{"formula": "Si(111):H with one H on every top-layer Si atom, after uptake of 1.7 HCl per nm²", "case": "periodic surface cell, 1.15 nm² in area", "xc": "r²SCAN+rVV10", "remark": "a rebuilt layer, which a real surface needn't reach", "mean QTAIM (Bader) atomic charge of added H bonded to 1 Si [e]": -0.67, "average H-Si distance for added H with 1 bonded Si neighbors [angstrom]": 1.489}
{"formula": "a rearranged form of amorphous Si3N4 with NH2 and NH, after adsorbing 3.4 HCl per nm²", "case": "1.16 nm² cell", "xc": "r²SCAN+rVV10", "remark": "a rebuilt layer, which a real surface needn't reach; one patch of a glass that a learned potential made", "mean QTAIM (Bader) atomic charge of added Cl bonded to 1 Si [e]": -0.80, "average Cl-Si distance for added Cl with 1 bonded Si neighbors [angstrom]": 2.083}
{"formula": "rearranged form of fluorinated β-Ga2O3(010), with terminal F and bridging F, after replacing 4.4 O per nm² by 2 F each", "case": "periodic surface cell, 1.37 nm² in area", "xc": "r²SCAN+rVV10", "remark": "a rebuilt layer, which a real surface needn't reach", "mean QTAIM (Bader) atomic charge of added F bonded to 2 Ga [e]": -0.75, "average F-Ga distance for added F with 2 bonded Ga neighbors [angstrom]": 1.953}
{"formula": "rearranged, fluorinated (10-10) surface of wurtzite ZnO with fluorine on it, after adsorbing 3.0 molecules of HF per square nanometer", "case": "periodic surface cell, 1.34 nm² in area", "xc": "r²SCAN+rVV10", "remark": "a rebuilt layer, which a real surface needn't reach", "average Bader effective charge of introduced F bonded to 3 Zn, at least one at a height exceeding 0.6 Å above that F [e]": -0.79, "average F-Zn bond length for added F bonded to 3 Zn (at least one of them more than 0.6 Å above the F) [angstrom]": 2.057}
{"formula": "AlN(0001), with NH2 on three in four of the top Al atoms and NH3 on the rest, after replacing 3.0 NH2 per nm² by Br", "case": "1.00 nm² cell", "xc": "r²SCAN+rVV10", "remark": "a rebuilt layer, which a real surface needn't reach; the polar slab has an unscreened field", "mean QTAIM (Bader) atomic charge of added Br bonded to 1 Al [e]": -0.80, "average Br-Al distance for added Br with 1 bonded Al neighbors [angstrom]": 2.362}
{"formula": "initially bare rutile SnO2(110), after replacing 4.7 O per nm² by 2 Cl each", "case": "1.29 nm² cell", "xc": "r²SCAN+rVV10", "remark": "sensitive to the slab's thickness", "mean QTAIM (Bader) atomic charge of added Cl bonded to 1 Sn [e]": -0.57, "average Cl-Sn distance for added Cl with 1 bonded Sn neighbors [angstrom]": 2.340}
{"formula": "hydroxylated hexagonal La2O3(0001) (rearranged, surface OH) with 1.7 HF/nm² adsorbed", "case": "periodic surface cell, 1.20 nm² in area", "xc": "r²SCAN+rVV10", "remark": "a rebuilt layer, which a real surface needn't reach", "mean QTAIM (Bader) atomic charge of added H bonded to 1 O [e]": 0.59, "average H-O distance for added H with 1 bonded O neighbors [angstrom]": 0.983}
{"formula": "a rearranged form of amorphous Al2O3 with F, after adsorbing 3.6 HF per nm²", "case": "1.11 nm² cell", "xc": "r²SCAN+rVV10", "remark": "a rebuilt layer, which a real surface needn't reach; one patch of a glass that a learned potential made", "mean QTAIM (Bader) atomic charge of added F bonded to 1 Al [e]": -0.88, "average F-Al distance for added F with 1 bonded Al neighbors [angstrom]": 1.677}